First-principles data

Q: What does r2SCAN give for Fr2LuAgI6 (space group Fm-3m)?
A: The electron effective mass m* is 0.24 mₑ.

Q: What does HISS+SOC give for Cd4ZnS3Te2 (space group R3m)?
A: The electron effective mass m* is 0.15 mₑ.

Task: estimate the vdW-DF-cx result for BaSr2Mg6N6 (space group P-31m, No. 162).
Answer: electron effective mass m* 0.50 mₑ

Q: What does PBEsol give for Ba3NF3 (space group P2_1/m, No. 11)?
A: The electron effective mass m* is 0.67 mₑ.